According to HISS, a Si-site vacancy close to the SiO2/4H-SiC interface, model 3 with SiO2 on both polar faces (3.2 Å into the 4H-SiC from interface 1, the Si face, (0001), of 4H-SiC against SiO2, at a site bonded to 4 C) (remark: one site in one model; the defect moves or rebonds away from this site; the same calculation in HSE06 missed its lab check) has a +2/+1 trap level above the valence band edge of 4H-SiC of 1.28 eV.